{"compound": "monoclinic Hf₅N₅O₂", "space_group": "No. 12", "system": "uniaxial [010] strain of -1.5%, laterally clamped", "method": "DFT (r2SCAN)", "density of states N(E) averaged over approximately E_F ± 0.4 eV [states/eV per atom]": 0.094, "ΔE vs. the undeformed cell [meV atom⁻¹]": 5.058, "σ (uniaxial, tension positive) [GPa]": -9.213}
{"compound": "cubic AlF₃", "space_group": "No. 221", "system": "geometry optimized from trigonal R32", "method": "DFT-PBE", "energy per atom referenced to the Pm3̄m structure [meV atom⁻¹]": 0.00}